First-principles data

- SrTiO3 perovskite (2 Na_Sr + 1 O vacancy per 8 f.u.), lowest-energy configuration found, zero stress, space group P1, pseudocubic axes with a ≤ b ≤ c: PBEsol on r²SCAN+rVV10 geometries (remark: not checked against measurements; its symmetry isn't settled) average BEC of Sr along a 2.47 e, ⟨Z*bb⟩ of Sr 2.42 e, mean cc component of the Born effective charge tensor of Sr 2.61 e, average BEC of Na along a 1.12 e, ⟨Z*bb⟩ of Na 1.17 e, mean cc component of the Born effective charge tensor of Na 1.13 e